Computed values

initially bare m-HfO2(-111) after adsorption of 5.3 HCl/nm², 1.31 nm² cell; r²SCAN+rVV10 (remark: a rebuilt layer, which a real surface needn't reach); mean net atomic charge (Bader) of added H with 1 O neighbours 0.63 e; ⟨d(H–O)⟩ for added H bonded to 1 O 0.979 Å